At the r²SCAN-D4//ωB97X-D3(BJ) level, the gas-phase dissociative ionization e⁻ + GeH3(iPr) → GeH3 + iPr⁺ + 2 e⁻ (remark: not checked against measurements) shows a thermochemical threshold energy at 0 K of 10.14 eV.

According to DD-PBE0 on HSE06 geometries, V_As in gallium arsenide (GaAs) (charge +2, spin 1/2, about C3v symmetry, nucleus: Ga with 4 As at 2.45 to 2.46 Å, 7.83 Å from the atom with the most spin, mean of 6 alike) (remark: this charge is never the stable one) has a net spin on the atom (in its Voronoi cell) of 0.002 electrons.

At the r²SCAN with semicore states level, an O atom (bonded to 1 Ga and 3 Zn at 1.87 to 2.38 Å) in a-InGaZnO (In:Ga:Zn = 1:1:2) (melt-quench model no. 5, without defects) (remark: such values missed their lab check; a learned potential made the glass) shows a quadrupole coupling C_Q of ¹⁷O of 3.61 MHz.

At the r²SCAN+rVV10 level, hydroxylated β-Ga2O3(010), with 5.8 terminal OH and 5.8 bridging OH per nm², after replacing 8.7 OH per nm² by Br (1.37 nm² cell) (remark: a rebuilt layer, which a real surface needn't reach) shows a mean Bader charge before the modification (surface Ga bonded to 1 Br of the added atoms) of 1.96 e, a mean Bader charge after the modification (surface Ga bonded to 1 Br of the added atoms) of 1.85 e, a mean length of the intact back bonds to O before the modification (surface Ga bonded to 1 Br of the added atoms) of 1.879 Å and a mean length of the intact back bonds to O after the modification (surface Ga bonded to 1 Br of the added atoms) of 1.893 Å.

According to r²SCAN, a-Al2O3/a-In3GaZn2O8 interface with a nearby oxygen vacancy (1.7 Å into the amorphous In3GaZn2O8 from interface 2, total charge +1, reaction: H in the O vacancy → the vacancy + H on a nearby anion) (remark: one path at one site in one model; not checked against measurements) has a forward barrier of 1.52 eV, a reverse barrier of 1.58 eV and a reaction energy (final less initial state) of -0.07 eV.

According to LC-ωPBE-D3(BJ)/SMD//B3LYP-D4 with no outer waters, the aqueous conversion of [Ni(C2H8N2)2(H2O)2]²⁺ (octahedral, triplet, ligand bound by 4 amine N) to [Ni(C2H8N2)2]²⁺ (square planar, singlet, ligand bound by 4 amine N) (balanced by liquid water; ligand, in any protonation state: ethylenediamine) (remark: not checked against measurements) has a standard Gibbs energy change at 25 °C of 5.0 kJ/mol.

According to transition-state theory on ωB97M-V//r²SCAN+rVV10, the reaction [C2H5O]* + HfCl4 → Cl* + [C2H5O]HfCl3 at a full inhibitor layer of ethanol (bound by EtOH + OH* → C2H5O* + H2O; 5.9 per nm²) on amorphous HfO2 with 6.7 OH per nm² (1.19 nm² cell, gas at 10 Pa) (remark: not checked against measurements; in the adsorbed product the ligand only bridges to the surface; one patch of a glass that a learned potential made; with estimated vibrations) has a Arrhenius activation energy of desorption of the gaseous product (250 °C) of 1.19 eV and a log10 of the rate constant of desorption of the gaseous product in s⁻¹ (250 °C) of 8.5.

At the HISS level, V_O in α-quartz silica (net magnetization 0 μB (q = +2), 1 μB (q = +1)) (remark: one charge is never the lowest (negative U); the carrier changes its orbital on the way; one vibration describes it poorly; from an extrapolated curve; such barriers missed their lab check, and real ones can be far lower) shows a classical capture barrier from the configuration-coordinate curves (electron capture at charge +2) of 0.28 eV.

According to harmonic transition-state theory on optB88-vdW//rev-vdW-DF2, the reaction TiCl4* + Al* → TiCl3* + AlCl* on Al-terminated Al3Ti(110) (remark: the same calculation in rev-vdW-DF2 missed its lab check on barriers) has a log10 of the forward rate constant in s⁻¹ (200 °C, per site at unit coverages) of 5.2, a log10 of the forward rate constant in s⁻¹ (300 °C, per site at unit coverages) of 6.6, a log10 of the forward rate constant in s⁻¹ (400 °C, per site at unit coverages) of 7.6 and a log10 of the backward rate constant in s⁻¹ (300 °C, per site at unit coverages) of 6.5.

According to r²SCAN on HSE06 geometries, Zn_In in IGZO (InGaZnO4) in #10 (Ga and Zn ordered in rows, charge +1, spin 1, on the In site with 6 O at a mean 2.19 Å, about Cs symmetry, nucleus: Ga with 5 O at 1.87 to 2.16 Å, 3.92 Å from the atom with the most spin) has a quadrupole coupling eQVzz/h of ⁶⁹Ga of -7.05 MHz and a net spin on the atom (in its Voronoi cell) of -0.001 electrons.

According to r²SCAN with semicore states, an In atom (bonded to 6 O at 2.07 to 2.39 Å) in amorphous In-Ga oxide (In:Ga = 3:1) (defect-free, quenched sample 1) (remark: such values missed their lab check, which had only other elements; a learned potential made the glass) has a quadrupole coupling C_Q of ¹¹⁵In of -265 MHz.

At the rev-vdW-DF2 level, SiHSiH* on Ru(10-11) (remark: an adsorbate has partly split) shows a net Bader charge on the adsorbate of 0.76 e, a work function change on adsorption (one adsorbate per 0.93 nm²) of -0.06 eV and a highest harmonic wavenumber of the adsorbate of 2098 cm-1.

At the transition-state theory on rev-vdW-DF2//r²SCAN+rVV10 level, tricarbonyl(2,3-dimethylbutadiene)ruthenium adsorbed on Co native oxide surface model: wurtzite CoO(0001), 5.7 OH/nm², all bridging (1.40 nm² periodic slab, gas held at 10 Pa) (remark: not checked against measurements; this method nearly closes the oxide's gap) shows a log10 of the equilibrium fractional coverage by the intact molecule, ignoring reactions (250 °C) of -9.9.

According to r²SCAN-D4/SMD//B3LYP-D4, the aqueous cleavage of the Si-Cl bond of Si(SiH3)3-Cl (a cluster model of silicon after a halogen's etch) by water (helped by H3PO4) (3 further explicit waters, etchant at 1 mol/L, associative path) (remark: this method missed its lab check) has a Gibbs energy barrier at 25 °C (largest rise from the reactants or any minimum reached first) of 44.7 kJ/mol and a log10 of the Eyring rate per bond in s⁻¹ (25 °C, 1 mol/L of etchant) of 5.0.

At the PBEsol ΔSCF on r²SCAN+rVV10 geometries level, an F atom (bonded to Mo; accepting an H bond from O; one of 5 alike) of intact adsorbed MoF6 on hydroxylated α-Al2O3(0001) slab carrying 15.3 bridging OH groups per square nanometer of surface (surface coverage 0.73 nm⁻²) (remark: not checked against measurements; a bond of the surface opens; less sure, as electrons probably drifted into a level that the hole pulls down) shows a core-level F 1s binding-energy shift (relative to F bonded to Mo in gaseous MoF6) of -4.31 eV.

According to RPBE on rescaled r²SCAN geometries, a freestanding 0.99-nm-thick (001)-oriented thin film of Ru2Si in #62 (16 atomic layers, Si termination top and bottom, bulk-truncated d_12(Si–Ru) = 0.24 Å) (remark: this method missed its lab check on elements' work functions) has a work function of 4.39 eV.

According to ωB97M-V//ωB97X-D3(BJ), the gas-phase dissociative ionization e⁻ + InH2Me → InHMe⁺ + H + 2 e⁻ (remark: not checked against measurements) has a thermochemical threshold energy at 0 K of 9.27 eV.

At the r²SCAN level, Ti at the Σ5 (210)[001] symmetric tilt grain boundary in fcc Rh (substitutional at Rh site, 6.19 solute atoms/nm²) shows a shortest Ti-Rh distance of 2.55 Å, a Bader charge of the Ti solute of 1.54 e and an expansion normal to the boundary, relative to the clean one of 0.01 Å.

According to r²SCAN, the (V_O–Na_Zn) defect complex in zinc oxide (ZnO) (ground-state structure at each charge state q) (remark: not checked against measurements) has a lowest principal value of the elastic dipole (positive if it expands the crystal) (charge -1, Fermi level at the valence band top) of -5.9 eV, a middle principal value of the elastic dipole (positive if it expands the crystal) (charge -1, Fermi level at the valence band top) of -5.8 eV and a highest principal value of the elastic dipole (positive if it expands the crystal) (charge -1, Fermi level at the valence band top) of -2.2 eV.

At the LAK on r²SCAN geometries level, an In atom (bonded to 5 O; to 6 O without the defect; 3.21 Å from the defect) at interstitial H (charge -1; as a hydroxyl; nearest metals In at 2.3 Å, In at 2.4 Å, In at 2.4 Å, In at 2.8 Å and In at 2.9 Å) in a-InGaZnO (In:Ga:Zn = 3:1:2) (remark: such values missed their lab check, which had only other elements; a learned potential made the glass; it may ionize in a larger cell; metals trap two of the electrons, and in HSE06 such forms are almost never as stable as charge +1; the sign means little, as η is near 1) shows a quadrupole coupling C_Q of ¹¹⁵In of 161 MHz.

At the r²SCAN level, Mg-Hf co-doped wurtzite GaN with 8.33% Mg and 8.33% Hf on the cation sites (fully relaxed Ga40Mg4Hf4N48 supercell, one special quasi-random structure) (remark: the same calculation in r2SCAN+rVV10 missed its lab check) shows an optical permittivity perpendicular to c of 5.49 and an optical permittivity along c of 5.68.

According to LDA, FE-phase HfO2 (Pca21) with [Y] = 6.25% of cation sites, compensating [V_O] = 1.56% of O sites and the dopants filling consecutive cation c-planes one by one (zero stress, Hf30Y2O63 supercell, single domain, axis 1 ∥ long axis, axis 3 ∥ P (fluorite reference)) (remark: not checked against measurements) has a piezoelectric constant d33 of -2.7 pm/V, a piezoelectric constant d31 of -0.8 pm/V, a piezoelectric constant d32 of -2.3 pm/V, a piezoelectric constant d15 of -1.0 pm/V, a piezoelectric constant d24 of 7.7 pm/V and a piezoelectric constant d33,f of a clamped film (along c) of -3.72 pm/V.

At the ωB97X-D3(BJ) level, the gas-phase ligand exchange Si(CH3)3(N(CH3)2) + Al(CH3)3 → Si(CH3)4 + Al(N(CH3)2)(CH3)2 shows an activation entropy at 298 K and 1 bar (from separated reactants, singlet path) of -238.1 J/(mol K) and a zero-point contribution to the activation enthalpy (from separated reactants, singlet path) of 16.7 kJ/mol.

At the RPBE on r²SCAN geometries level, indium interstitial in amorphous Ta4N5 (relaxation started from the biggest holes in the network, averaged over sites) (remark: the same calculation in r2SCAN missed its lab check; a learned potential made the glass; other atoms move most in some hops; the glass settled further at some sites; single hops understate the barrier to diffusion) shows a barrier of the easiest single hop of 1.55 eV and a solution energy at the easiest hop's saddle (against bulk In) of 3.57 eV.

According to harmonic transition-state theory on optB88-vdW//rev-vdW-DF2, decomposition of adsorbed Al(CH3)3Cl to adsorbed Al(CH3)2Cl and adsorbed CH3 on the Mo(111) surface (remark: the same calculation in rev-vdW-DF2 missed its lab check on barriers) has a log10 of the forward rate constant in s⁻¹ (200 °C) of 12.5, a log10 of the forward rate constant in s⁻¹ (300 °C) of 12.6, a log10 of the forward rate constant in s⁻¹ (400 °C) of 12.6 and a log10 of the backward rate constant in s⁻¹ (300 °C, per site at unit coverages) of 1.0.

At the PBEsol level, rutile-type TiO2 with 2 Ge substituted for Ti per 8 formula units (one quasi-random cell, stress-free, space group P1, the ideal rutile cell's axes a ≤ b, single domain at 0 K and fixed strain) (remark: the same calculation in r2SCAN+rVV10 missed its lab check; functionals disagree on whether it's polar; the cell is polar, so this may be a frozen ferroelectric's response; undoped rutile TiO2 comes out much too soft) shows a mean static permittivity of 142, a static permittivity along a of 175, a static permittivity along b of 178 and a static permittivity along c of 73.9.

According to DD-PBE0, N on O's site in amorphous In-Zn oxide (In:Zn = 2:1) (at an O site originally bonded to In at 2.04 Å, In at 2.05 Å, In at 2.11 Å) (remark: a learned potential made the glass; not checked against measurements, and a related check on crystals missed; a single hole may be bound too weakly; one site in one model; includes a lasting rearrangement of the glass) has an effective correlation energy U of 0.22 eV.

According to HSE06-D3(BJ)//r²SCAN+rVV10, the reaction Mn* + 2 Cl* + NH3(g) → Mn vacancy + MnCl2(NH3)(g) at a top Mn atom (originally bonded to 5 Cl) on MnCl2 (10-14) (1.58 nm² slab cell) (remark: not checked against measurements) has an overall reaction energy per atom removed of 1.95 eV.

According to ωB97X-D3(BJ), gaseous IrCl(CO)2⁻ (doublet, anion of: dicarbonylchloroiridium) has a Ir-Cl distance of 2.364 Å, a Ir-C distance (center to ligand) of 1.830 Å, a C-Ir-C angle of 95 degrees, a smallest C-Ir-Cl angle of 121 degrees and a largest C-Ir-Cl angle of 144 degrees.

At the ωB97M-V//r²SCAN+rVV10 level, the reaction PH3(g) + Cl* → PH2* + HCl(g) (exchange with a surface group; the two bonds swap partners) at a surface Si atom that is rebonded to a step on Cl-covered Si(001)-2×1 with rebonded SB steps (4.73 nm² cell) (remark: not checked against measurements; a higher saddle may lie on the way; includes a rearrangement after desorption; the saddle covers only a later part of the step) shows an overall barrier (largest rise from any state to a later one, desorption included) of 1.23 eV.

At the RPBE//r²SCAN+rVV10 level, the reaction Zr(OiPr)3* + F* → Zr vacancy + ZrF(OiPr)3(g) at a top Zr atom (originally bonded to 6 F) on β-ZrF4(100) slab (1.54 nm² slab cell) (remark: not checked against measurements; a state may be metastable) shows a desorption energy of the etch product of -0.48 eV.

According to r²SCAN-D4//ωB97X-D3(BJ), the dissociative (e,2e) reaction of gas-phase FeCl2(CO)3 leading to neutral FeCl(CO)3 and the Cl⁺ ion (remark: not checked against measurements; a ground state's spin is unsure) has a thermochemical threshold energy at 0 K of 14.99 eV.